Crystal & Symmetry & Case & Method & Result \\
\hline
(100)-oriented PdSeI$_{2}$ surface & P-1 & 12.3 Å film & GGA-PBEsol & surface energy 0.33 J/m² \\
Sn$_{2}$Sb$_{3}$O$_{10}$ & C2/m & - & r²SCAN & formation enthalpy -1.52 eV atom⁻¹ \\